Formula; Case; Theory; Remark; Mean ΔE_rxn from zero up to this coverage [eV]; Mean reaction energy between 0.9 nm⁻² and this coverage [eV]
I/Rh(100) with 3.5 I atoms nm⁻² adsorbed on the originally clean surface; reaction 1/2 I2(g) → I(surface), surface unit cell of 1.15 nm²; r2SCAN+rVV10; "this method missed its lab check; its electronic state is in doubt; r2SCAN+rVV10's magnetism here may be an artefact"; -3.00; -2.98